Computed values

## MnIr₃Ga₂ [Immm]
r2SCAN results
maximum local magnetic moment: 3.84 μ_B
magnetization: 0.00 T
spin polarization ratio at the Fermi energy (absolute value): 0.00 %
FM stabilisation energy against the most favourable competing order: -23 meV per magnetic atom

## Y₂WMoO₆ [P2₁/c]
r²SCAN+U results
maximum local magnetic moment: 1.66 μ_B
magnetization: 0.00 T
FM stabilisation energy against the most favourable competing order: -74 meV per magnetic atom

## Ba₂Fe₂As₄O₁₁ [I4/mcm]
r²SCAN+U results
maximum local magnetic moment: 3.72 μ_B
magnetization: 0.00 T
FM stabilisation energy against the most favourable competing order: -178 meV per magnetic atom

## Mn₃C₂ [R3̄c]
r2SCAN results
maximum local magnetic moment: 2.22 μ_B
magnetization: 1.65 T
spin polarization ratio at the Fermi energy (absolute value): 28 %
FM stabilisation energy against the most favourable competing order: 78 meV per magnetic atom

## CoRh₄Ge₂ [P4/mmm]
r2SCAN results
remark: the magnetic order is undecided
maximum local magnetic moment: 1.96 μ_B
magnetization: 0.00 T
spin polarization ratio at the Fermi energy (absolute value): 0.00 %
FM stabilisation energy against the most favourable competing order: -2 meV per magnetic atom

## Mg₁₁Zn₄VS₁₆ [I4/mmm]
r2SCAN results
remark: the magnetic order is undecided
maximum local magnetic moment: 2.38 μ_B
magnetization: 0.06 T
spin polarization ratio at the Fermi energy (absolute value): 88 %
FM stabilisation energy against the most favourable competing order: 2 meV per magnetic atom

## α-Mn₂SiO₄
HSE06 results
maximum local magnetic moment: 4.26 μ_B
magnetization: 0.00 T
FM stabilisation energy against the most favourable competing order: -27 meV per magnetic atom
observed: ordered moment 5 μB (orthorhombic, for Mn, 4.2 K)

## CaCe₂NdAl₃SiO₁₂ [C2/c]
r²SCAN+U results
remark: 4f moments left out; the magnetic order is undecided
maximum local magnetic moment: 0.95 μ_B
magnetization: 0.11 T
FM stabilisation energy against the most favourable competing order: 0.0 meV per magnetic atom

## Fe2CoRu [Fm-3m]
r2SCAN results
maximum local magnetic moment: 3.16 μ_B
magnetization: 2.11 T
spin polarization ratio at the Fermi energy (absolute value): 30 %
FM stabilisation energy against the most favourable competing order: 158 meV per magnetic atom

## Y₅N₆ [I4/mmm]
r2SCAN results
remark: the magnetic order is undecided
maximum local magnetic moment: 0.18 μ_B
magnetization: 0.07 T
spin polarization ratio at the Fermi energy (absolute value): 47 %
FM stabilisation energy against the most favourable competing order: 0.0 meV per magnetic atom

## Y₂ZrN₃ [P6₃/mmc]
r2SCAN results
remark: the magnetic order is undecided
maximum local magnetic moment: 0.18 μ_B
magnetization: 0.08 T
spin polarization ratio at the Fermi energy (absolute value): 7 %
FM stabilisation energy against the most favourable competing order: 2 meV per magnetic atom

## Ta₃Co₂Ni₄ [I4/mmm]
r2SCAN results
maximum local magnetic moment: 1.28 μ_B
magnetization: 0.00 T
spin polarization ratio at the Fermi energy (absolute value): 0.00 %
FM stabilisation energy against the most favourable competing order: -51 meV per magnetic atom

## Sr16AuZr7O32 [P-1]
r²SCAN0 results
remark: the magnetic order is undecided
maximum local magnetic moment: 0.41 μ_B
magnetization: 0.01 T

## Mn₂Fe₂BAs₂ [I4/m]
r2SCAN results
maximum local magnetic moment: 2.95 μ_B
magnetization: 1.36 T
spin polarization ratio at the Fermi energy (absolute value): 7 %
FM stabilisation energy against the most favourable competing order: 86 meV per magnetic atom

## GdIn₂₃As₈Se₂₄ [Cm]
r²SCAN+rVV10 results
remark: the magnetic order is undecided
maximum local magnetic moment: 6.99 μ_B
magnetization: 0.05 T
FM stabilisation energy against the most favourable competing order: 0.0 meV per magnetic atom

## Co2As2O7 [P21/c]
r2SCAN results
maximum local magnetic moment: 2.56 μ_B
magnetization: 0.00 T
FM stabilisation energy against the most favourable competing order: -6 meV per magnetic atom